| Crystal | Space group | System | Theory | Remark | Result | lab value |
|---|---|---|---|---|---|---|
| monoclinic In<sub>3</sub>AlN<sub>4</sub> | No. 6 | - | PBE0@PBE | - | computed largest energy gap near the Fermi level 1.965 eV; computed energy gap between occupied and unoccupied states 1.965 eV | - |
| YSc3AlN5 | Cm | - | PBE0 | - | computed largest energy gap near the Fermi level 1.984 eV; computed energy gap between occupied and unoccupied states 1.984 eV | - |
| cubic InGa<sub>3</sub>As<sub>4</sub> | No. 215 | - | TPSS | - | computed largest energy gap near the Fermi level 0.282 eV; computed energy gap between occupied and unoccupied states 0.282 eV | In0.25Ga0.75As (alloy, F-43m): band gap 1.18 eV (film, strained on GaAs, optical measurement) |
| trigonal ScGaAl<sub>2</sub>N<sub>4</sub> | No. 156 | - | LDA | - | computed largest energy gap near the Fermi level 2.876 eV; computed energy gap between occupied and unoccupied states 2.876 eV | - |
| cubic MgCdAl<sub>4</sub>O<sub>8</sub> | No. 216 | neutral Mg-on-Al antisite (Mg<sub>Al</sub>), periodic cell with 28 atoms | mBJ | - | computed largest energy gap near the Fermi level 5.087 eV; computed energy gap between occupied and unoccupied states 0.000 eV | - |
| trigonal selenium (Se) | No. 152 | neutral interstitial Cu atom (Cu<sub>i</sub>), periodic cell with 27 atoms | PBE+D4 | - | computed largest energy gap near the Fermi level 0.237 eV; computed energy gap between occupied and unoccupied states 0.000 eV | undoped Se (P3121): band gap 1.74 eV |
| hexagonal KZnP | No. 194 | (0001) biaxial strain, ε<sub>∥</sub> = -1% | PW91 | - | computed largest energy gap near the Fermi level 0.842 eV; computed energy gap between occupied and unoccupied states 0.842 eV | - |
| SiGe | Pmma | neutral Ge-on-Si antisite, 32-atom cell | HSE06 | - | computed largest energy gap near the Fermi level 0.913 eV; computed energy gap between occupied and unoccupied states 0.913 eV | Si0.5Ge0.5 (alloy, amorphous): optical gap 1.45 eV (film, hydrogenated a-Si,Ge:H, about 50 at.% Ge, glow discharge, Tauc plot) |
| orthorhombic HZO (HfZrO<sub>4</sub>) | No. 51 | neutral interstitial Li atom (Li<sub>i</sub>), periodic cell with 24 atoms | HSE03 | - | computed largest energy gap near the Fermi level 5.433 eV; computed energy gap between occupied and unoccupied states 0.000 eV | - |
| Bi2InSbTe6 | - | neutral Bi vacancy (site 1 of 2) in a sheet, 20-atom cell | PBEsol | - | computed largest energy gap near the Fermi level 0.209 eV; computed energy gap between occupied and unoccupied states 0.000 eV | - |
| monoclinic InGa<sub>2</sub>P<sub>2</sub>As | No. 8 | neutral As monovacancy (V<sub>As</sub>), periodic cell with 36 atoms | LAK | doubtful: the moment doesn't fit the electron count, so bands are partly filled on this k-mesh | computed largest energy gap near the Fermi level 0.680 eV; computed energy gap between occupied and unoccupied states 0.000 eV | - |
| monoclinic SnGe<sub>2</sub>Si<sub>3</sub>N<sub>8</sub> | No. 6 | Bi at the Si position (Bi<sub>Si</sub>) (site 1 of 3), 1/6 substitution | optB86b-vdW | doubtful | computed largest energy gap near the Fermi level 0.588 eV | - |